DFT results

rhombohedral Sc5Al2N7 in R-3m (uniaxial strain ∥ [0001]: -2%) was studied in PBE, where its mean transverse strain equals 0.355 %.
Within PBEsol, tetragonal TiVO4 in P-42_1m (uniaxial strain ∥ [110]: +1%) is found to have a mean transverse strain of -0.136 %.
Within r²SCAN, tetragonal WIrO6 in P4/mmm (uniaxial strain ∥ [001]: +2.4%) is found to have a mean transverse strain of -0.190 %.
Within PBE, VHfTaC3 in P-3m1 (+0.8% uniaxial strain along [0001]) is found to have a mean transverse strain of -0.193 %.
rhombohedral Mg2SnGeO6 in R3 (uniaxial strain ∥ [1-100]: +0.8%) was studied in PBEsol, where its mean transverse strain equals -0.226 %.
Within PBE+D3(BJ), hexagonal TaWSe4 in P-6m2 (uniaxial strain ∥ [11-20]: +1.5%) is found to have a mean transverse strain of -0.385 %.
Within PBEsol, rhombohedral MgInAlO4 in R3m (uniaxial strain ∥ [1-100]: +1%) is found to have a mean transverse strain of -0.328 %.
Within PBE+D3(BJ), trigonal Al2Se3 in P-3m1 (uniaxial strain ∥ [1-100]: +0.8%) is found to have a mean transverse strain of -0.169 %.
MnVN2 in R-3m (-3% uniaxial strain along [11-20]) was studied in PBE, where its mean transverse strain equals 0.795 %.
Within PBEsol, rhombohedral BiFeO3 (uniaxial strain ∥ [1-100]: -2%) is found to have a mean transverse strain of 0.848 %.
Within PBE, rhombohedral ScInAl2O6 in R3 (uniaxial strain ∥ [0001]: -4.5%) is found to have a mean transverse strain of 0.801 %.
Within PBE, CsRbFCl in P4mm (+1% uniaxial strain along [110]) is found to have a mean transverse strain of -0.263 %.
Within r²SCAN, trigonal CdZn2S3 in P3m1 (uniaxial strain ∥ [1-100]: -3.6%) is found to have a mean transverse strain of 1.140 %.
Within PBE, FePtNi6 in P4/mmm (+2% uniaxial strain along [110]) is found to have a mean transverse strain of -0.582 %.
Within PBEsol, TaNbCo6 in P-6m2 (+1.2% uniaxial strain along [0001]) is found to have a mean transverse strain of -0.293 %.
HfWN2 in P-6m2 (-1.5% uniaxial strain along [1-100]) was studied in r²SCAN, where its mean transverse strain equals 0.509 %.
Within PBE, rhombohedral In2GaAlO6 in R3 (uniaxial strain ∥ [0001]: +0.75%) is found to have a mean transverse strain of -0.171 %.
MnPtTe2 in P-3m1 (-1.5% uniaxial strain along [11-20]) was studied in PBE, where its mean transverse strain equals 1.209 %.
trigonal Ti3Se2Te4 in P3m1 (uniaxial strain ∥ [11-20]: +4.5%) was studied in PBE+D3(BJ), where its mean transverse strain equals -1.061 %.
tetragonal ordered InP0.2As0.8 in I-4m2 (uniaxial strain ∥ [110]: -1.5%) was studied in r²SCAN, where its mean transverse strain equals 0.537 %.
Within PBEsol, rhombohedral LiAgCl2 in R-3m (uniaxial strain ∥ [1-100]: -1.6%) is found to have a mean transverse strain of 0.569 %.
Ti2InN in P63/mmc (+1.5% uniaxial strain along [0001]) was studied in LDA, where its mean transverse strain equals -0.478 %.
trigonal Te in P3_221 (uniaxial strain ∥ [1-100]: +0.8%) was studied in PBEsol, where its mean transverse strain equals -0.206 %.
Within PBEsol, hexagonal TiNbN2 in P-6m2 (uniaxial strain ∥ [0001]: +3%) is found to have a mean transverse strain of -0.547 %.